Computed values

formula  symmetry  system  method  result
GaN  P63mc  wurtzite structure, in tension along [10-11], other stresses relaxed  r²SCAN  shortest interatomic distance d(Ga–N) at the highest stress for pairs that were neighbours before straining 1.92 Å; maximum Ga–N bond length at peak stress (bonds as defined in the unstrained crystal) 2.23 Å
gaseous Ga(NEtMe)2⁻  -  singlet, anion of: bis(ethylmethylamido)gallium  ωB97X-D3(BJ)  minimum center–ligand bond length r(Ga–N) 1.966 Å; longest centre–ligand distance r_max(Ga–N) 1.976 Å; θ(N–Ga–N) 98 deg
gaseous Ga(NH2)(NMe2)2  -  -  PBE0-D3(BJ)  shortest centre–ligand Ga–N bond length 1.813 Å; d_max(Ga-N), center to ligand 1.819 Å; intrinsic atomic orbital partial charge on the central gallium 0.98 e; atoms-in-molecules (AIM) charge of the central Ga atom 1.68 e
gaseous Ga(NHMe)3⁺  -  doublet, cation of: tris(methylamido)gallium  ωB97X-D3(BJ)  minimum center–ligand bond length r(Ga–N) 1.781 Å; longest centre–ligand distance r_max(Ga–N) 1.992 Å; min ∠N-Ga-N 109 deg; maximum bond angle θ(N-Ga-N) 141 deg
gaseous Ga(NCO)3⁺  -  doublet, cation of: tris(isocyanato)gallium  ωB97X-D3(BJ)  minimum center–ligand bond length r(Ga–N) 1.761 Å; longest centre–ligand distance r_max(Ga–N) 2.004 Å; min ∠N-Ga-N 102 deg; maximum bond angle θ(N-Ga-N) 155 deg